Calculated properties

Calculations on NaNiScF6 (P-31c) with r2SCAN+U yield a m*_h,∥c of 32 m0.
Calculations on C6H18Cl2N18NiO4 (P3) with r2SCAN+rVV10 yield a Pugh ratio (K/G) of 3.23, a speed of longitudinal sound waves of 4.12 km/s, a transverse elastic wave velocity v_t of 1.93 km/s, a mean sound velocity v_m of 2.17 km/s, a θ_D of 311 K and a minimum phonon thermal conductivity of 1.0 W/(m·K).
With r2SCAN+rVV10, we obtain for Ti2Te3 (R-3) a Ti 3d orbital occupancy per atom of 2.9, a titanium 3d band centre (filled states only, Fermi level at zero) of -2.20 eV, a Te 5s orbital occupancy per atom of 1.8, a tellurium 5s band centre (filled states only, Fermi level at zero) of -11.76 eV, a Te 5p orbital occupancy per atom of 4.5 and a tellurium 5p band centre (filled states only, Fermi level at zero) of -3.43 eV.
Calculations on Ag2CdGeTe2Se2 (Fmm2) with r2SCAN+rVV10 yield an Ag 4d orbital occupancy per atom of 9.8, a silver 4d band centre (filled states only, Fermi level at zero) of -3.99 eV, a Cd 4d orbital occupancy per atom of 10, a cadmium 4d band centre (filled states only, Fermi level at zero) of -9.00 eV, a Ge 4s orbital occupancy per atom of 1.4 and a germanium 4s band centre (filled states only, Fermi level at zero) of -9.97 eV.